At the DFT (PBE) level, the (001) orthorhombic PtSi surface (space group Pnma, #62) (slab thickness = 11.9 Å) shows a density of electronic states g(E) within roughly 0.2 eV on either side of the Fermi level of 0.317 states/eV per atom.
At the DFT-LDA level, the (110) KNaAu2 surface (space group P4/mmm, #123) (slab thickness = 5.3 Å) shows a density of electronic states g(E) within roughly 0.2 eV on either side of the Fermi level of 0.184 states/eV per atom.
According to DFT (PBEsol), the (110) surface of PbBi (space group P4/mmm) (12.2 Å film) has a density of electronic states g(E) within roughly 0.2 eV on either side of the Fermi level of 0.599 states/eV per atom.
At the r2SCAN meta-GGA level, the (010) TaW surface (space group Cmmm, #65) (slab thickness = 13.9 Å) shows a density of electronic states g(E) within roughly 0.2 eV on either side of the Fermi level of 0.824 states/eV per atom.
At the rev-vdW-DF2 level, a free-standing 2D crystal of HfTaS2Te2 (space group P2/m, #10) (1 ML) shows a density of electronic states g(E) within roughly 0.2 eV on either side of the Fermi level of 0.564 states/eV per atom.
At the DFT (PBE) level, AgPb (space group Pm-3m, #221) shows a density of electronic states g(E) within roughly 0.2 eV on either side of the Fermi level of 0.371 states/eV per atom and an average band velocity magnitude at E_F of 10.78 10⁵ m/s.
At the DFT-LDA level, the (110) RuTi surface (space group Pm-3m, #221) (slab thickness = 8.6 Å) shows a density of electronic states g(E) within roughly 0.2 eV on either side of the Fermi level of 0.732 states/eV per atom.
At the AM05 level, a (100) film of TaZrN (about 8 Å thick, with Hf for the outermost Zr) shows a density of electronic states g(E) within roughly 0.2 eV on either side of the Fermi level of 0.802 states/eV per atom.
According to r2SCAN meta-GGA, the (010) surface of Zr4CN3 (space group C2/m) (8.0 Å film) has a density of electronic states g(E) within roughly 0.2 eV on either side of the Fermi level of 0.538 states/eV per atom.
At the DFT-LDA level, the (110) surface of GdYN2 (space group P4/mmm) (9.8 Å film) shows a density of electronic states g(E) within roughly 0.2 eV on either side of the Fermi level of 0.017 states/eV per atom and a highest spin magnetic moment among all atomic sites of 6.891 Bohr magnetons.
According to revPBE, the (110) zinc-blende FeN surface (slab thickness = 7.5 Å) (remark: doubtful) has a density of electronic states g(E) within roughly 0.2 eV on either side of the Fermi level of 0.623 states/eV per atom.
According to DFT (PBEsol), the (10-10) surface of HfZr2N3 (space group P-3m1) (8.3 Å film) has a density of electronic states g(E) within roughly 0.2 eV on either side of the Fermi level of 0.502 states/eV per atom.
According to DFT (PBEsol), the (110) Hf3C2N surface (space group I4/mmm, #139) (slab thickness = 6.9 Å) has a density of electronic states g(E) within roughly 0.2 eV on either side of the Fermi level of 0.216 states/eV per atom.
According to r2SCAN meta-GGA, TiCo2Mn (space group Fm-3m, #225) (remark: doubtful) has a density of electronic states g(E) within roughly 0.2 eV on either side of the Fermi level of 0.377 states/eV per atom, an average band velocity magnitude at E_F of 3.619 10⁵ m/s, a spin polarization ratio near the Fermi energy of 70.25 % and a highest spin magnetic moment among all atomic sites of 3.265 Bohr magnetons.
At the vdW-DF2 level, the (110) surface of NaTl (space group Pm-3m) (8.1 Å film) shows a density of electronic states g(E) within roughly 0.2 eV on either side of the Fermi level of 0.626 states/eV per atom.
According to DFT (PBEsol), InGaNSb (space group R3m, #160) has a density of electronic states g(E) within roughly 0.2 eV on either side of the Fermi level of 0.240 states/eV per atom.
According to r2SCAN meta-GGA, the (010) Na6ZnGe2 surface (space group C2/m, #12) (slab thickness = 7.8 Å) has a density of electronic states g(E) within roughly 0.2 eV on either side of the Fermi level of 0.342 states/eV per atom.
According to r2SCAN meta-GGA, Ir4ZnAlB4 (space group C2/m) has a density of electronic states g(E) within roughly 0.2 eV on either side of the Fermi level of 0.195 states/eV per atom.
In experiments on Fe0.5Ni0.5 (alloy, Fm-3m), the ordered moment is 2.54 μB (single crystal, for Fe, 300 K, disordered, neutron scattering). According to DFT (PBEsol), NiFe (space group R-3m, #166) has a density of electronic states g(E) within roughly 0.2 eV on either side of the Fermi level of 0.895 states/eV per atom, an average band velocity magnitude at E_F of 3.508 10⁵ m/s, a spin polarization ratio near the Fermi energy of -48.99 % and a highest spin magnetic moment among all atomic sites of 2.441 Bohr magnetons.
At the DFT-LDA level, the (10-10) surface of HfTi2N3 (space group P-3m1) (10.6 Å film) (remark: doubtful: the average over energy may be far from the value at the Fermi level itself, and can even change the other way) shows a density of electronic states g(E) within roughly 0.2 eV on either side of the Fermi level of 0.448 states/eV per atom.
According to DFT (PBE), SnPb2Ge3 (space group I-4m2) has a density of electronic states g(E) within roughly 0.2 eV on either side of the Fermi level of 0.160 states/eV per atom.
According to WC, Nb has a density of electronic states g(E) within roughly 0.2 eV on either side of the Fermi level of 1.486 states/eV per atom and an average band velocity magnitude at E_F of 5.717 10⁵ m/s.
At the DFT (PBE) level, the (100) YB4 surface (space group P4/mbm, #127) (slab thickness = 14.2 Å) shows a density of electronic states g(E) within roughly 0.2 eV on either side of the Fermi level of 0.223 states/eV per atom.
According to DFT (PBE), a (110) film of CoAl (about 8 Å thick, with Ge for the outermost Al) has a density of electronic states g(E) within roughly 0.2 eV on either side of the Fermi level of 0.621 states/eV per atom.